Calculations on the reaction Si-H* + BuSH → Si-SBu* + H2 (BuSH = butanethiol) on α-cristobalite SiO2(101) slab with 4.9 Si-H terminations per nm² of surface (in-plane cell area 1.63 nm²) with optB88-vdW//r²SCAN+rVV10 (remark: r2SCAN+rVV10 missed its lab check on barriers) yield an E_a from the adsorbed state of 2.02 eV and an E_TS relative to the separated reactants of 1.46 eV. Calculations on the reaction SiHCl3(g) + H* → SiHCl2* + HCl(g) (exchange with a surface group; the two bonds swap partners) at a surface Si atom on H-terminated Si(111) (A_cell = 1.15 nm²) with HSE06-D3(BJ)//r²SCAN+rVV10 with a CCSD(T) cluster correction (remark: not checked against measurements) yield an E_a (from the adsorbed state) of 2.49 eV, a TS energy relative to isolated reactants of 2.16 eV, a reverse barrier from the adsorbed products of 1.87 eV and an overall barrier height including desorption, max(E_j − E_i) over all states i and later states j of 2.49 eV.